Within PBE, the (101) surface plane of tetragonal Cs₂SnBr₂I₄ (I4/mmm) (film 20.5 angstroms in thickness) is found to have a conduction band minimum below the vacuum level of 5.1 eV.
The (112̄0) surface plane of rhombohedral ordered In₀.₆Ga₀.₄As₀.₂Sb₀.₈ (R3m) (film 4.5 angstroms in thickness) was studied in revPBE+D3(BJ), where its conduction band minimum below the vacuum level equals 3.5 eV.
Within PBE+D3(BJ), a sheet of MoSeTe (Cm) (1 layer) (remark: doubtful) is found to have a conduction band minimum below the vacuum level of 3.4 eV.
Within rev-vdW-DF2, a nanosheet of orthorhombic ordered GeTe₀.₅Se₀.₅ (Pmc2₁) (N = 3 layers) (remark: doubtful) is found to have a conduction band minimum below the vacuum level of 3.8 eV.